r2SCAN+rVV10 gives one Ar atom in amorphous InGaZnO4 network (single-cell bottleneck, center-to-nearest-atom distance 0.75 Å in the pristine glass, closest approach 2.70 Å between Ar and In, evaluated at the transition state) (remark: a learned potential made the glass; bonds of the glass change; the gas only turns or shifts at the saddle; a lower path may be missing) a Bader charge of Ar of -0.03 e, a largest displacement of an atom of the glass of 2.21 Å, a strain energy of the glass of 3.47 eV and a strain energy that stays once the gas is removed of 1.82 eV.

RPBE//rev-vdW-DF2 gives Mo(NH3)(CO)6_ads → Mo(NH3)(CO)5_ads + CO_ads on Mo2N(001) (β phase, Mo/N surface termination) (remark: the path may rise further; only an estimate, as no saddle converged) an activation barrier from the adsorbed reactant of 0.00 eV.